Computed values

compound	space group	theory	unscreened free-carrier plasma energy ħω_p [eV]	smallest principal value of unscreened ħω_p [eV]	lowest plasmon frequency [eV]	α_s (opaque sample) [%]	T_vis of a 10 nm film [%]	spectral extent of optical hyperbolicity [eV]
Ti4Rh3Pd2	C2/m	DFT-r2SCAN	2.69	2.24	11.86	42	18	0.00